When the (100) surface of ZrTiSi in P4/nmm (3.8 Å film) is calculated with DFT-r2SCAN, the mean density of states in a window of roughly ±0.2 eV centred on E_F is 1.464 states/eV per atom.
When the (11-20) surface of TlBr in P63/mmc (11.2 Å film) is calculated with DFT-PBEsol, the valence band maximum below the vacuum level is 5.07 eV.
We ran DFT-r2SCAN on Au substituting for Mo in MgMoN2 in P63/mmc (1 in 8) and found that its a is 2.947 angstrom, its lattice constant c is 10.54 angstrom, its average of the 6 shortest interatomic distances from the doping site is 2.309 angstrom and its ΔV/V (per-atom volumes) is 2.757 %.
When Mn substituting for Cu (site 1 of 2) in Cu3AsS4 in I-42m (1 in 12) is calculated with MACE-MPA-0 (machine-learned potential), the substitutional energy is -0.53 eV.
We ran DFT-HSE06 on the Ag_Cr⁰ defect in AgCrTiS4 in I2_12_12_1 (28 atoms per supercell) (remark: doubtful: the moment doesn't fit the electron count, so bands are partly filled on this k-mesh) and found that its calculated E_LUMO − E_HOMO is 0.000 eV, its total magnetization of the cell is 8 Bohr magnetons and its maximum local spin moment is 2.909 Bohr magnetons.
When the (100) surface of CdHg2S3 in I-4m2 (8.3 Å film) is calculated with HISS+SOC, the calculated lowest direct bandgap is 2.169 eV.
We ran rMS-RPBEl on the (11-20) surface of Sr2NiCuP2 in P-6m2 (9.9 Å thick) and found that its calculated E_g is 0.00 eV.
When the Li_Mg defect (next to 12 Mg) in Mg7Sb in Fm-3m (1 of 28 replaced) is calculated with DFT-PBEsol, the substitutional energy is 0.06 eV.